Computed values

When La4YIn5(101) [#123] (film thickness 11.2 Å) is calculated with rev-vdW-DF2, the work function Φ is 3.4 eV. When a neutral Ta-on-W antisite (site 2 of 2) in TaW4N5 [P-6m2] (40-atom cell) is calculated with HISS, the density of states N(E) averaged over approximately E_F ± 0.4 eV is 0.352 states/eV per atom.